Calculated properties

oxygen vacancy near the interface between Al2O3 and In-terminated InP(001), 1.1 Å into the amorphous Al2O3 from interface 1, the upper cation-terminated (001) face of InP against Al2O3, at a site bonded to 2 Al + 1 In by r2SCAN (remark: one site in one model; shallow levels aren't counted; a lower structure may be missing) => thermodynamically stable charge state for E_F at the InP valence band maximum 2 e, lowest-energy charge state with the Fermi level at the InP CBM 0.00 e